Computed values

AgGa3 in P4/mmm / TM / formation energy: 0.02 eV per atom
Ga5Al3Sb7As in Pm / LDA (remark: doubtful: it includes the strain energy of another functional's geometry) / mixing energy relative to Ga₅Al₃Sb₈ and Ga₅Al₃As₈ in the Amm2 structure: 16.59 meV per atom